Computed values

Within DFT (PBEsol), PdSeI2 in P-1 is found to have a bulk modulus B of 20 GPa.